r²SCAN predicts that the I interstitial (I_i) in IrSi in No. 62 (lowest-energy site, I kicks out Si and occupies its site, I coordinated by 6 Ir and 3 Si, host Si displaced off-lattice) has a nearest I–Ir separation of 2.58 Å, a nearest I–Si separation of 2.92 Å and a distance from I to the nearest ideal Si lattice site (vacant) of 0.14 Å.